First-principles data

(010)-oriented AlPd2Sr surface (Pmmn), 6.9 Å film | PBEsol (remark: doubtful) | density of states within about 0.2 eV of the Fermi energy: 0.365 states/eV per atom
GaPdMg, slab cut parallel to the (10-10) plane, about 8 Å thick (on the ordered crystal's own axes) | BLYP | density of states within about 0.2 eV of the Fermi energy: 0.410 states/eV per atom